{"formula": "rhombohedral B13C2(0001)/rhombohedral Ba3P2O8(0001)", "xc": "r2SCAN+rVV10 with HSE06 band edges", "remark": "this method failed a lab check: a barrier's change between two metals on one substrate", "electron Schottky barrier [eV]": 3.45, "hole Schottky barrier [eV]": 3.61}
{"formula": "single-layer ZrS3 supported on Ag(100)", "xc": "r2SCAN+rVV10 with HSE06 band edges", "remark": "the sheet didn't stay whole; this method failed a lab check: a barrier's change between two contacts, against spectra", "electron Schottky barrier [eV]": 0.651, "hole Schottky barrier [eV]": 1.373}
{"formula": "rhombohedral Bi3Se4(0001) grown on cubic SiGe(110)", "xc": "r2SCAN+rVV10", "closest atomic contact across the interface [Å]": 2.26, "interface dipole [eV]": 0.01}
{"formula": "Mo2N/Ge(110) Schottky contact", "xc": "r2SCAN with HSE06 band edges", "remark": "this method failed its lab check", "electron Schottky barrier [eV]": 0.69, "hole Schottky barrier [eV]": -0.04}
{"formula": "Hf0.5La0.5O1.5N0.17/4H-SiC stack", "xc": "r2SCAN with hybrid band edges", "remark": "a learned potential made the glass; this method failed a lab check: barrier for electrons", "conduction band discontinuity ΔEc (positive if higher in Hf0.5La0.5O1.5N0.17) [eV]": 0.431}
{"formula": "Y0.9Al0.1O1.5/GaN stack", "xc": "dielectric-dependent PBE0", "remark": "a learned potential made the glass", "computed Eg of the dielectric [eV]": 5.843}
{"formula": "In in place of Ge or Si at the interface of C49-TiSi2(010) on Si0.5Ge0.5(001)", "case": "1.62×10¹⁴ per cm²", "xc": "r2SCAN", "remark": "a nearly equal site gives another shift; an idealized interface; this method failed its lab check", "E(Si site, bulk Si0.5Ge0.5) − E(main interface site) [eV]": 0.96, "E(Ge site, bulk Si0.5Ge0.5) − E(main interface site) [eV]": 1.03, "energy change on moving the dopant from the main interface site to the Si site in the sixth atomic layer on the Si0.5Ge0.5 side [eV]": 0.91, "energy relative to the main interface site (Si site, third atomic layer of Si0.5Ge0.5) [eV]": 0.56, "site energy w.r.t. the main interface site (substituting for Ge, 1st Si0.5Ge0.5 atomic layer) [eV]": 0.00, "site energy w.r.t. the main interface site (substituting for Si, 1st Si0.5Ge0.5 atomic layer) [eV]": 0.00}
{"formula": "Pt/GaN junction, Pt(001) on GaN(0001), with Si_Ga at the interface", "case": "1.42×10¹⁴ per cm²", "xc": "HSE06", "remark": "a nearly equal site gives another shift; the reference site may not be converged; a lone dopant may differ; an idealized interface; the same calculation in r2SCAN failed its lab check on Si and Ge", "segregation energy E_seg from the GaN interior [eV]": -1.47}
{"formula": "P63/mmc Ta2GaC(0001) on P-3m1 Li2CeP2(0001)", "xc": "r2SCAN+rVV10", "closest atomic contact across the interface [Å]": 2.49, "interface dipole [eV]": 2.23}
{"formula": "crystalline Mo3TiN4 on a ZrO2 substrate, with 2 interfacial O atoms per nm²", "xc": "r2SCAN with HSE06 band edges", "remark": "a learned potential made the glass; doubtful", "hole Schottky barrier [eV]": 3.723}
{"formula": "monoclinic Hf2Te(100)/monoclinic ZnWO4(110)", "xc": "r2SCAN+rVV10 with HSE06 band edges", "remark": "this method failed a lab check: a barrier's change between two metals on one substrate", "electron Schottky barrier [eV]": 0.39, "hole Schottky barrier [eV]": 3.96}
{"formula": "Sb(0001) on YF3(111) (β-YF3 structure)", "xc": "r2SCAN+rVV10", "separation between the metal and substrate slabs [Å]": 2.29}
{"formula": "tetragonal ZrSiS(001)/tetragonal LaOCl(001)", "xc": "r2SCAN+rVV10 with HSE06 band edges", "remark": "this method failed a lab check: a barrier's change between two metals on one substrate", "electron Schottky barrier [eV]": 2.49, "hole Schottky barrier [eV]": 3.11}
{"formula": "NbC(110) with a Pt3Sn(111) overlayer", "xc": "r2SCAN+rVV10", "separation between the metal and substrate slabs [Å]": 2.18}
{"formula": "SnS/ZrNBr van der Waals heterostructure", "xc": "HSE06 with r2SCAN's spin-orbit shift", "computed energy gap of ZrNBr [eV]": 2.579, "computed energy gap of SnS [eV]": 2.126}
{"formula": "orthorhombic PbZrO3(001) covered by orthorhombic PdSe2(001)", "xc": "r2SCAN+rVV10 with HSE06 band edges", "valence band discontinuity ΔEv (positive if higher in PdSe2) [eV]": 0.58}
{"formula": "AlxGa1−xAs (x = 0.625)/Al0.625Ga0.375As0.875Sb0.125, (001) orientation, at the in-plane lattice constant of GaAs", "xc": "HSE06 + SOC", "conduction band discontinuity ΔEc (positive if higher in Al0.625Ga0.375As0.875Sb0.125) [eV]": -0.031, "valence band discontinuity ΔEv (positive if higher in Al0.625Ga0.375As) [eV]": -0.310, "computed energy gap of Al0.625Ga0.375As [eV]": 1.955, "computed energy gap of Al0.625Ga0.375As0.875Sb0.125 [eV]": 1.613}
{"formula": "cubic Ta(100) grown on cubic CoSi(100)", "xc": "r2SCAN+rVV10", "ideal work of separation [J/m²]": 4.16, "closest atomic contact across the interface [Å]": 2.27, "Φ(Ta) − Φ(CoSi) [eV]": -0.57}
{"formula": "PdSi/CdS(10-10) Schottky contact", "xc": "r2SCAN with HSE06 band edges", "remark": "this method failed a lab check: a barrier's change between two contacts on one III–V crystal; this method failed a lab check: a barrier's change between two nitrides or other such compounds on Si or Ge", "electron Schottky barrier [eV]": 0.42, "hole Schottky barrier [eV]": 1.75}
{"formula": "HfSi on amorphous HfSiO4", "xc": "r2SCAN", "remark": "a learned potential made the glass", "vacuum work function of the separated metal slab [eV]": 3.593, "unrelaxed W_sep [J/m²]": 1.649}
{"formula": "Mo0.25W0.75S2 on ZrSSe", "xc": "HSE06 with r2SCAN's spin-orbit shift", "computed energy gap of ZrSSe [eV]": 1.376, "computed energy gap of Mo0.25W0.75S2 [eV]": 2.048}
{"formula": "amorphous BNbO4 on GaN", "xc": "dielectric-dependent PBE0", "remark": "a learned potential made the glass", "computed Eg of the dielectric [eV]": 6.014}
{"formula": "hexagonal NbN(10-11) grown on orthorhombic Ba3P4(010)", "xc": "r2SCAN+rVV10", "closest atomic contact across the interface [Å]": 2.54, "interface dipole [eV]": 0.60}
{"formula": "GaAs/AlxGa1−xAs (x = 0.25), (001) orientation, at the in-plane lattice constant of GaAs", "xc": "HSE06 + SOC", "conduction band discontinuity ΔEc (positive if higher in Al0.25Ga0.75As) [eV]": 0.174, "valence band discontinuity ΔEv (positive if higher in GaAs) [eV]": 0.146, "computed energy gap of GaAs [eV]": 1.304, "computed energy gap of Al0.25Ga0.75As [eV]": 1.623, "measured": "the interface of Al0.25Ga0.75As with GaAs: valence band offset 90 meV (GaAs's edge is the higher, superlattice, extrapolated to zero pressure, low temperature, photoluminescence under pressure); the interface of GaAs with Al0.25Ga0.75As: conduction band offset 0.2 eV (in size, approximate composition)"}